Mg2LaAg [F-43m], neutral Ag vacancy, 64-atom cell / r2SCAN / density of states within about 0.4 eV of the Fermi level: 0.618 states/eV per atom
La2NiGa10 [#139] / r2SCAN / lattice constant a: 4.344 Å / lattice constant c: 26.08 Å [experimental value: a = 4.292, c = 26.41 Å (Ce2NiGa10 type)]
Hf4NiAl [#124], V(Hf)^{0} defect, 24-atom simulation cell / HSE06 / density of states within about 0.4 eV of the Fermi level: 0.714 states/eV per atom
Ga2Se3 [I41md], Bi substituting for Se (3-fold site), 1 in 24 / r2SCAN / calculated widest gap near the Fermi level: 1.363 eV / calculated gap between filled and empty levels: 0.000 eV [experimental value: undoped Ga2Se3 (β, Cc): band gap 2.04 eV (77 K, indirect, electroabsorption)]
Mg5Ag4Cu [#123] / r2SCAN / energy of formation: -0.18 eV per atom
Sn2PtSe6 [#162], atomically thin sheet, 1L / vdW-DF2 / ionization potential: 6.33 eV
K2CaMgAs2 [#115], Se(As) defect, sublattice concentration 1/8 / HSE06 (remark: doubtful: it includes the strain energy of another functional's geometry) / substitution energy: -0.20 eV
Sr2CuO3 [#71], C(O) defect (next to 2 Cu), 16.7% C substitution / PBEsol+DMFT / largest lasting moment of a d shell in the paramagnet: 0.000 μB / largest instantaneous moment of a d shell: 0.519 μB